Calculated properties

HSE06 predicts that AuYSrS₃ (P2₁/m, No. 11) has a formation energy of -1.71 eV per atom.

rVV10 predicts that a free-standing 2D crystal of copper aluminium ditelluride (Pm, No. 6) (1L nanosheet) has a formation energy of -0.15 eV per atom.

MACE-MPA-0 (machine-learned potential) gives NiYLa₂ (Pnma, No. 62) a formation energy of -0.20 eV per atom.

r²SCAN gives Ca2RuZn6 (P-3m1) a formation energy of -0.22 eV per atom.

PET-OMat-S (machine-learned potential) gives Y4Ni2Si3Ge (Cm) a formation energy of -0.83 eV per atom.

HSE06 gives Na₆H₂ClF₃ (Cm, No. 8) a formation energy of -1.76 eV per atom.

LDA gives BaZnIn (C2/m) (remark: doubtful: it includes the strain energy of another functional's geometry) a formation energy of -0.35 eV per atom.

HSE06 predicts that AuSb₂S₂ (P2₁/m, No. 11) (remark: doubtful: it includes the strain energy of another functional's geometry) has a formation energy of -0.09 eV per atom.

r²SCAN predicts that IrGe₄ (Ccce, No. 68) has a formation energy of -0.02 eV per atom.

PET-OMat-S (machine-learned potential) gives Pd6AuSb2 (C2/m) a formation energy of -0.33 eV per atom.

PBEsol gives Y5GaAl4 (P4/mmm) a formation energy of -0.48 eV per atom.

PBEsol gives Co₈IrFe₅ (Amm2, No. 38) a formation energy of 0.04 eV per atom.

r²SCAN+rVV10 predicts that SnCo₄Mn₄Ti₄Ge₃ (P4̄3m, No. 215) has a formation energy of -0.32 eV per atom.

SevenNet-0 (machine-learned potential) gives PtNiCo₆Fe₆ (Amm2, No. 38) a formation energy of 0.03 eV per atom.

HSE06 gives ZrY₂P₃ (I4/mmm, No. 139) (remark: doubtful: it includes the strain energy of another functional's geometry) a formation energy of -1.72 eV per atom.

LDA predicts that Zr₂N₂S (P3̄m1, No. 164) (remark: doubtful: it includes the strain energy of another functional's geometry) has a formation energy of -2.04 eV per atom.